DFT results

Mg2NiIn8 [P4/mmm], neutral Mg vacancy, 33-atom cell, from the pure elements | LDA (remark: doubtful: it includes the strain energy of another functional's geometry) | formation energy E_f 0.4 eV
HfCoIn5 [P4/mmm, #123], neutral hafnium-on-cobalt antisite defect, 28 atoms per supercell, pure elements as reference | N12 (remark: doubtful: it includes the strain energy of another functional's geometry) | formation energy E_f 1.7 eV
In2AlP3 [C2221, #20], mercury-on-indium substitution (site 1 of 2), 1/8 substitution | LDA | computed largest gap near EF 1.244 eV | computed highest occupied to lowest unoccupied eigenvalue gap 0.000 eV
Cs4Cl3Br [Pm-3m], Se substituting for Br, 1 in 4 | r2SCAN (remark: doubtful) | maximum spin magnetic moment on a single atom 0.839 μ_B